amorphous HfO2 with 6.7 F per nm², top Hf atom (originally bonded to 5 F and 1 O) carrying 1 I (the surface has 1 F fewer), 1.19 nm² cell by r²SCAN+rVV10 (remark: one patch of a glass that a learned potential made; the surface is metastable, as it has a lower form) => atomic charge of Hf from Bader analysis 2.81 e, displacement of the Hf atom toward the vacuum 0.01 Å, shortest Hf–surface bond length 2.01 Å, number of surface bonds retained by the Hf atom 5